Computed values

| Formula | Case | Theory | Shortest bond length Hf-O [Å] | Longest bond length Hf-O [Å] | Bond length Hf-N (to the adsorbate) [Å] |
|---|---|---|---|---|---|
| hydroxylated monoclinic HfO$_{2}$($\bar{1}$11) slab carrying 2.3 terminal OH groups, 2.3 bridging OH groups and 2.3 H$_{2}$O molecules per square nanometer of surface | surface Hf atom (bonded to 6 O, and to N of the adsorbate; 2.0 Å below the adsorbate-free surface's top heavy atom) beside intact adsorbed aniline, coverage = 0.76/nm2 | r2SCAN+rVV10 | 2.05 | 2.24 | 2.46 |